Formula & Space group & Theory & Theoretical density [g/cc] & Decomposition energy ΔE$_d$ (compound minus competing phases) [meV/atom] & Cohesive energy of the solid [eV/atom] \\
\hline
In$_3$Al$_2$N$_5$ & P2$_1$ & r²SCAN & 5.88 & 16 & 4.53 \\